Calculated properties

Task: estimate the r²SCAN+rVV10 result for the Pb_Ba defect in barium scandium zirconium oxide (BaSc2ZrO6) [Pmn21, No. 31] (1/4 substitution) (remark: doubtful: it includes the strain energy of another functional's geometry).
Answer: substitutional energy 3.98 eV

Q: What does HSE06 give for the (010) facet of Cd2HgS2Se [Imm2, No. 44] (8.4 Å thick film)?
A: The surface energy per unit area is 0.28 J/m².

Q: What does PBEsol give for intermetallic Nb5Mo7Pt2Al2 [Pm, No. 6]?
A: The density of electronic states g(E) within roughly 0.4 eV on either side of the Fermi level is 0.907 states/eV per atom.

Q: What does r2SCAN give for Y5CN4 [R-3m, No. 166]?
A: The density of electronic states g(E) within roughly 0.4 eV on either side of the Fermi level is 0.236 states/eV per atom.

Q: What does LDA give for intermetallic NbPd2Al3 [P4/mmm, No. 123] (remark: doubtful: it includes the strain energy of another functional's geometry)?
A: The formation energy from the elements is -0.70 eV/atom.

Q: What does r²SCAN+D3(BJ)-ATM+SOC give for the (010) facet of Sc6Ge2PTe3 [C2/m, No. 12] (5.9 Å thick film)?
A: The vacuum work function is 4.01 eV.

Task: estimate the LDA result for the Ge_Si defect in tantalum ruthenium silicide (Ta2RuSi2) [C2/m, No. 12] (1/12 substitution) (remark: doubtful: it includes the strain energy of another functional's geometry).
Answer: substitutional energy 0.84 eV

Q: What does PBEsol give for Zn substituting for Cu in Sc2CuSi3 [Fmmm] (1 in 6)?
A: The substitutional energy is 0.63 eV.

Q: What does r²SCAN+D3(BJ)-ATM give for the (010) surface of SrMg2O3 [Immm] (6.2 Å film)?
A: The surface energy per unit area is 1.26 J/m².

Task: estimate the r2SCAN result for the (100) facet of intermetallic CaNi2Ga2 [P4/nmm, No. 129] (6.2 Å thick film).
Answer: density of electronic states g(E) within roughly 0.2 eV on either side of the Fermi level 0.482 states/eV per atom

Q: What does vdW-DF give for CrSCl [Pmmn]?
A: The maximum local spin moment is 3.098 μB.

Task: estimate the r2SCAN result for the Al_Ti defect in NiAs-type TiSe (1/18 substitution) (remark: doubtful: the cells may differ in a second way, such as a distortion that only some of them made, so their differences needn't come from the stated change).
Answer: substitutional energy 2.38 eV

Q: What does HISS+SOC give for Cu2HgGeS3Te [Cm, No. 8]?
A: The calculated Eg (direct) is 1.267 eV.

Q: What does r2SCAN give for Sr3STeSe [P2/m, No. 10]?
A: The Debye temperature (elastic) is 264.0 K.

Q: What does r²SCAN+rVV10 give for Zr2Ni3Sn2 [R3m] (remark: doubtful: it includes the strain energy of another functional's geometry)?
A: The formation energy from the elements is -0.59 eV/atom.

Task: estimate the HSE06+D3 result for a nanosheet of hafnium sulfide (HfS2) [R-3m, No. 166] (2 layers thick).
Answer: calculated Eg (direct) 2.969 eV and directional harmonic mean hole mass ⟨1/mh*⟩⁻¹ 0.258 m_e